Computed values

Q: What does RPBE give for interstitial O at the asymmetric 104° grain boundary (2 -3 5)/(-1 0 -1) in MnP-type NiSi (site ranked 111 of 156 from the most stable by a learned potential, 0.79 solute atoms per nm²) (remark: not checked against measurements; may depend on the cell's size)?
A: The segregation energy from its most stable site in bulk NiSi (negative if bound) is -0.29 eV.